Calculated properties

HSE06 on r2SCAN geometries gives an O atom (bonded to 1 In and 2 Ga; 2.55 Å from the defect) at an O vacancy holding one H (charge -1; as H on metal; the missing O was bonded to 2 In and 1 Zn; nearest metals Zn at 1.4 Å, Ga at 1.5 Å, In at 2.4 Å, Zn at 2.9 Å and Zn at 3.5 Å) in amorphous InGaZnO4 quenched at 3 K/ps (remark: such values missed their lab check; a learned potential made the glass; metals trap two of the electrons, and in HSE06 such forms are almost never as stable as charge +1) a NQCC C_Q for ¹⁷O of 5.44 MHz.